crystal & symmetry & functional & result \\
\hline
ZrSSe & P6$_3$mc, no. 186 & rev-vdW-DF2 & mean electron effective mass 0.62 electron masses \\
Mg$_2$ZnGeO$_4$ & C2/m, no. 12 & r2SCAN & onset of strong absorption (10 per μm) 3.028 eV; reflectance at 589 nm 16.90 %; refractive index at 589 nm 2.396; extinction coefficient at 589 nm 0.000; refractive index at 193 nm 2.081; extinction coefficient at 193 nm 1.301 \\
Mn$_5$CoIn$_6$ & Immm, no. 71 & HSE12s & net magnetic moment 1.9 μB per atom \\
GeNH$_6$F & R3m, no. 160 & rev-vdW-DF2 & mean electron effective mass 0.60 electron masses \\